Calculated properties

- H/Si0.5Ge0.5(100)-(2×1) at a coverage of 1 H per dimer atom, recoil ejection of GeH from the surface, COM kick to GeH along the outward normal, 3 Ge-Si bonds to slab, group's Ge at depth 1.49 Å from topmost atom, A_cell = 1.22 nm², T = 0 K: r2SCAN mean length of its Ge-Si bonds to the surface before the kick 2.42 Å, Ge-H bond length within the group before the kick 1.54 Å, net charge of the group from Bader analysis before the impulse -0.25 e